Computed values

[ωB97M-V//ωB97X-D3(BJ)] addition channel of the gas-phase VOCl3 + HCl reaction leading to V(OH)Cl4 (remark: not checked against measurements): reaction enthalpy at 298 K = 101.1 kJ/mol, Gibbs energy of reaction at 100 °C and 1 bar = 152.9 kJ/mol, Gibbs energy of reaction at 200 °C and 1 bar = 166.9 kJ/mol, Gibbs energy of reaction at 300 °C and 1 bar = 180.9 kJ/mol, Gibbs energy of reaction at 400 °C and 1 bar = 194.7 kJ/mol
[r2SCAN-D4//ωB97X-D3(BJ)] gas-phase reaction HfCl4 + HOSiH2OSiH2OH → Hf(OSiH2OSiH2OH)Cl3 + HCl, second reactant: a molecular model of a pair of neighbouring silanols; surface modeled: silica (remark: not checked against measurements; the new group bends back onto the metal, which a surface may not allow): reaction enthalpy at 298 K = -50.0 kJ/mol
[CCSD(T)//PBE0-D3(BJ)] the gas-phase reaction TiF4 → TiF3 + F: reaction enthalpy at 298 K = 552.2 kJ/mol
[r2SCAN+rVV10//PBE0-D3(BJ)] the gas-phase reaction IrH(PF3)4 → Ir(PF3)4 + H (remark: not checked against measurements): reaction enthalpy at 298 K = 335.6 kJ/mol